Ga₂AgAsSe₂ (I4̄m2) by derived from AMSET without the carriers' screening of phonons (r²SCAN's bands fitted to HSE06's, with spin-orbit coupling), and from the phonons' Boltzmann equation (r²SCAN) → maximum n-type thermoelectric figure of merit at 300 K using the computed κ_L 0.075
Ti₃PbN₂ (P6₃/mmc) by r2SCAN → mean atomic volume 13 Å3/atom
(100) Fe₃ZrGe₂ surface (Pmmn) by r2SCAN → E_surf 1.9 J/m²
PdHf₂ (I4/mmm) by r2SCAN → shear modulus μ 58 GPa, modulus of elasticity 153 GPa
MnP-type WP (Pnma) by r²SCAN, from the optical spectrum → intraband plasma frequency 3.65 eV
NbLiO₂ (P6₃/mmc) by HSE06 → calculated smallest direct gap 2.44 eV, ρ 5.81 g/cm^3, energy above the convex hull of competing phases -118 meV/atom
Zn₂YBaGe₂ (P6₃/mmc) by r2SCAN → maximum on-site magnetic moment 0.10 Bohr magnetons, spontaneous magnetization 0.05 T, absolute value of the spin polarization at E_F 24 %
Pb3TiO5 (P4/nmm) by r²SCAN+rVV10 with the gap of HSE06, with independent particles → max. principal optical refractive index extrapolated to zero photon energy 2.48, single-oscillator energy E_0 5.9 eV
ordered Ga₀.₈₇₅Al₀.₁₂₅As (F4̄3m) by r2SCAN → lattice thermal conductivity along the a axis at 300 K from the Boltzmann transport equation with r2SCAN 33.20 W m-1 K-1, component of the lattice thermal conductivity tensor along b at 300 K (DFT-r2SCAN, BTE) 33.20 W m-1 K-1, lattice contribution to the c-axis thermal conductivity at 300 K from Boltzmann transport theory at the r2SCAN level 33.20 W m-1 K-1, phonon mean free path at which the normalized cumulative κ_L reaches 0.5 (BTE with r2SCAN, T = 300 K) 327.1 nm, Tr(κ_L)/3 of the isotopically pure material at 300 K (BTE, r2SCAN functional) 34.06 W m-1 K-1, proportion of heat-carrying phonon scattering due to four-phonon interactions in an r2SCAN BTE calculation at 300 K 9.0 %
(061) CuHf₂Si₄ surface (Cmcm) by r2SCAN → E_surf 1.7 J/m²
Ti₆SiN₄ (Cmcm) by phonons alone in r²SCAN, at 300 K → electronic mean free path ℓ at T = 300 K calculated with r²SCAN 2.7 nm
Al₂CS (I4̄2d) by strained cells' stresses (r²SCAN+rVV10) → longitudinal modulus M passed to AMSET 222 GPa
tetragonal zircon VBiO₄ by r²SCAN+rVV10 → total magnetic moment per atom 0.0 μB/atom
CaB₂C₆ (Cccm) by r²SCAN+rVV10 → ρ 2.16 g/cm^3, energy of cohesion 7.00 eV/atom, electronic density of states at the Fermi level N(E_F) 0.003 per eV per atom
In₂BaSb₄ (Pnma) by r²SCAN+rVV10 → ρ 6.22 g/cm^3, energy above the convex hull of competing phases 1 meV/atom, energy of cohesion 3.17 eV/atom; vs measured: density 6.327 g/cm³ (orthorhombic, calculated from lattice parameters)
(011) C₆O₃N₆ surface (P2₁) by r²SCAN+rVV10 → E_surf 0.1 J/m²